- YCo4Sn6 (space group I-42m): r2SCAN volume 18.8 Å³ per atom
- ordered Al₀.₅Ga₁.₅Se₂Te₀.₅S₀.₅ (space group Pm, No. 6): r2SCAN formation energy -0.73 eV per atom
- strontium cobalt platinum oxide (Sr₂CoPtO₆) (space group I4/m, No. 87): r2SCAN (remark: doubtful: it relaxed to a cell whose proportions differ from the given one's by over 8%) lowest optical phonon at the zone centre (negative if imaginary) -955.6 cm⁻¹
- beta-diniobium carbide (11-20) (space group P-31m, No. 162), 5.4 Å thick: HSE06 density of states within about 0.2 eV of the Fermi level 0.556 states/eV per atom